MACE-MPA-0 (machine-learned potential) run on RhRu₅Ta₂ (Amm2) finished: volume = 14.9 Å³/atom
r2SCAN+D3(BJ)-ATM run on titanite-type CaGe₂O₅ (C2/c), substitutional gold on the germanium site (Au_Ge) (4-fold site), sublattice concentration 1/8 finished: computed gap between filled and empty levels = 0.436 eV
r²SCAN run on Ni₆ScGe₄ (P6̄m2), substitutional tin on the germanium site (Sn_Ge) (9-fold site), sublattice concentration 1/12 finished: density of states within about 0.4 eV of the Fermi level = 0.496 states/eV per atom
PBEsol run on ordered Cd₀.₁₂₅Zn₀.₈₇₅S₀.₈₇₅Se₀.₁₂₅ (Pm), neutral hydrogen interstitial (Hᵢ), 32-atom supercell, referenced to the pure elements finished: defect formation energy = 1.99 eV
PBEsol run on Sc3Rh2Al (P4/mmm), (101) surface, 12.3 Å film finished: surface energy = 1.99 J/m2
HSE06 run on SnRhZr₆ (Pm3̄), substitutional copper on the rhodium site (Cu_Rh), sublattice concentration 1/4 finished: density of states within about 0.4 eV of the Fermi level = 0.828 states/eV per atom
PBEsol run on (100) Cu₂GdGe₂ surface (I4/mmm), 4.0 Å thick finished: mean distance to the nearest neighbour = 2.501 Å, distance between the film's outermost nuclei = 2.486 Å, shortest distance between two atoms = 2.392 Å
r²SCAN run on (110) SnCsS₃ surface (P1̄), 10.8 Å thick finished: computed smallest direct gap = 2.261 eV; vs experiment: bulk SnCsS3 (triclinic, P-1): band gap 2.44 eV
rVV10 run on ordered Hf₀.₂Ti₀.₈S₂ (P3̄m1) (remark: doubtful: the average over energy may be far from the value at the Fermi level itself, and can even change the other way) finished: density of states within about 0.4 eV of the Fermi level = 0.237 states/eV per atom
r2SCAN+D3(BJ)-ATM run on BiAg₂O₃ (Pnn2), substitutional bromine on the oxygen site (Br_O) (site 1 of 3), sublattice concentration 1/12 finished: substitution energy = 0.30 eV
HISS run on SnYSe₂O (Cmme), substitutional gadolinium on the yttrium site (Gd_Y), sublattice concentration 1/6 finished: net spin moment of the cell = 6.944 μB, largest spin moment on one atom = 6.939 μB
r2SCAN+SOC run on Rh₂MoZr₃ (P3̄m1), substitutional palladium on the rhodium site (Pd_Rh) (site 1 of 3), sublattice concentration 1/12 finished: substitution energy = 0.60 eV
r²SCAN run on ordered Hf₀.₅Zr₀.₅NbSi (I4mm) finished: energy of formation = -0.78 eV/atom
PBEsol run on (100) ordered In₀.₆Al₀.₄Sb surface (Imm2), 6.8 Å thick finished: ionization energy = 4.75 eV
SevenNet-l3i5 (machine-learned potential) run on PdTa₅ (Cmmm) finished: volume = 17.9 Å³/atom
PBEsol run on (100) Mn₂La₂O₃Se₂ surface (I4/mmm), 4.0 Å thick (remark: not the ground state) finished: ionization energy = 4.15 eV